Simulation summary

Y2GaSnGe (space group P21/m), neutral Ga vacancy, 30-atom cell, from the pure elements by SevenNet-0 (machine-learned potential) => defect formation energy 0.8 eV
trigonal Hf$_{3}$ZrS$_{5}$Se$_{3}$ (space group P3m1), neutral sulfur vacancy (V$_\text{S}$) (site 5 of 5), 36 atoms per supercell, pure elements as reference by r2SCAN+D3(BJ) => defect formation energy 4.5 eV
orthorhombic AgCu$_{4}$Al$_{3}$ (space group Pmma), neutral silver antisite on the aluminum site (Ag$_\text{Al}$) (site 1 of 3), 32 atoms per supercell, pure elements as reference by HSE (remark: doubtful: it includes the strain energy of another functional's geometry) => defect formation energy 0.6 eV
Y5C (space group R-3m), neutral C vacancy, 24-atom cell, Y-rich by PET-MAD-S 1.6 (machine-learned potential) => defect formation energy 0.4 eV
rhombohedral Mo$_{2}$S$_{2}$SeTe (space group R3m), neutral molybdenum antisite on the sulfur site (Mo$_\text{S}$) (site 2 of 2), 24 atoms per supercell, pure elements as reference by LDA (remark: doubtful: it includes the strain energy of another functional's geometry) => defect formation energy 5.4 eV
La5Rh2Bi (space group Fmmm), neutral Bi interstitial, 32-atom cell, from the pure elements by r²SCAN => defect formation energy -0.9 eV
rhombohedral In$_{2}$TeSe (space group R-3m), neutral indium vacancy (V$_\text{In}$), 28 atoms per supercell, pure elements as reference by r²SCAN => defect formation energy 0.0 eV
monoclinic ZrCu$_{7}$Al$_{5}$ (space group C2), neutral aluminum vacancy (V$_\text{Al}$) (next to 6 Al, 7 Cu and 1 Zr), 26 atoms per supercell, pure elements as reference by HSE (remark: doubtful: it includes the strain energy of another functional's geometry) => defect formation energy 2.3 eV